Computed values

[r2SCAN, against HSE06's band edges] BaCa7Cd2O10 (R-3m, #166), point defect Na(Ca): dopant acceptor ionization energy EA − EV = 0.70 eV, energy separation between the deepest defect level and the nearest band edge = 0.70 eV
[r2SCAN+rVV10, against HSE06's band edges] ordered Ga0.5Al1.5Te3 (P-1, #2), point defect Be(Al): dopant acceptor ionization energy EA − EV = 0.52 eV, energy separation between the deepest defect level and the nearest band edge = 0.52 eV
[r2SCAN+rVV10, against HSE06's band edges] Na2LiBa4AgTe4F4 (P222, #16), point defect K(Ba): dopant acceptor ionization energy EA − EV = 0.41 eV, energy separation between the deepest defect level and the nearest band edge = 0.41 eV
[r2SCAN, against HSE06's band edges] MgBeTe2 (Pna21, #33), point defect Li(Be): dopant acceptor ionization energy EA − EV = 0.46 eV, energy separation between the deepest defect level and the nearest band edge = 0.46 eV